| formula | system | functional | remark | result |
|---|---|---|---|---|
| monoclinic HfO2 | fluorine–titanium defect pair (F_O–Ti_Hf), 3-fold Hf-coordinated O site, mean distance 2.08 Å, total magnetic moment 0 μB for q = +1 and 1 μB for q = 0, metastable configuration for q = 0 | r²SCAN | such energies were too low in their lab check | vertical PL energy, conduction band electron captured by the defect at q = +1 0.68 eV; vertical photoionization energy for electron emission from charge state 0 2.61 eV |
| sphalerite (ZnS) | phosphorus substituting for sulfur (P_S), N↑ − N↓ equivalent to 0 μB at q = +1 and 1 μB at q = 0 | DD-r²SCAN | a lower electronic state was found; such values missed their lab check | vertical PL energy, conduction band electron captured by the defect at q = +1 0.39 eV; vertical hole photoionization energy of the defect in charge state +1 3.54 eV |
| beta-Si3N4 | carbon substituting for silicon (C_Si), N↑ − N↓ equivalent to 1 μB at q = -1 and 0 μB at q = -2 | DD-r²SCAN | one charge is never the lowest (negative U); such values missed their lab check | vertical PL energy, conduction band electron captured by the defect at q = -1 0.29 eV; vertical photoionization energy for electron emission from charge state -2 4.19 eV; classical (Franck-Condon) emission energy for radiative hole capture at charge -2 2.76 eV; vertical hole photoionization energy of the defect in charge state -1 6.66 eV |
| 4H-SiC | silicon–fluorine defect pair (Si_C–F_i), cubic-like C lattice site (k), N↑ − N↓ = 1 at charge +2 and 0 at charge +1 (moments in μB), local-minimum but not lowest-energy structure at charge +1 | r²SCAN | one charge is never the lowest (negative U); one charge would lose its carrier to a band; such energies were too low in their lab check | vertical PL energy, conduction band electron captured by the defect at q = +2 1.86 eV; vertical hole photoionization energy of the defect in charge state +2 0.75 eV |